At the r2SCAN+SOC level, YFe2GeSi [I4mm] (remark: doubtful: the cells may be in different spin or electronic states, so their differences needn't come from the stated change) shows a magnetic moment per atom of 0.3 Bohr magnetons per atom. According to PBEsol, rhombohedral GdScO2 [R-3m] has a magnetic moment per atom of 1.7 Bohr magnetons per atom. According to r²SCAN, tetragonal CoPdCu2N [P4/mmm] (biaxial ε∥ = -3%, (001) plane) has a magnetic moment per atom of 0.4 Bohr magnetons per atom. According to r2SCAN+D3(BJ), monoclinic VZnBr4 [C2/m] (remark: not the ground state) has a magnetic moment per atom of 0.5 Bohr magnetons per atom.